Computed values

Si(001)-2×1 with adsorbed Cl on all spectator sites, band of the bend of SiH bonded to two Cl and Si (the higher in wavenumber of 2 such; one mode per cell) at the reacting site after the step SiHCl3(g) → SiHCl2* + Cl* (at the two atoms of one dimer (bare Si and bare Si)), in-plane cell area of 2.4 nm² by PBEsol (remark: not checked against measurements; the product may have lower forms; rough, from few k-points) → infrared intensity (per cell, summed over both in-plane directions) 110 km/mol
Q³ α-cristobalite SiO2(101) surface (4.9 SiOH nm⁻²), band of the antisymmetric N-C stretch of CH3 bonded to N (mixed with the rock of CH3 bonded to N; 3 modes per cell) at the reacting site after the step Zr-O-H* + Hf(NMe2)4 → Zr-O-Hf(NMe2)3* + HNMe2 (earlier: ZrCl4 binds at O-H and loses Cl as HCl, then H2O replaces the grafted group's Cl with OH, releasing HCl (three times)), in-plane cell area of 1.6 nm² by rev-vdW-DF2 (remark: not checked against measurements; the product may have lower forms) → infrared intensity (per cell, field normal to the surface) 21 km/mol